DFT results

Compound, Case, Method, Remark, Double donor level (2+/1+) above Ev [eV], Double donor level (2+/1+) below Ec [eV]
monoclinic Ga2O3, "complex of substitutional S on the O site and an O monovacancy, on O bonded to 3 Ga at 1.91 Å on average and O bonded to 4 Ga at 2.01 Å on average, magnetization 0 μB per cell at charge +2 and 1 μB per cell at charge +1, not the lowest-energy form at charge +1", DD-r²SCAN, one charge is never the lowest (negative U), 4.83, 0.71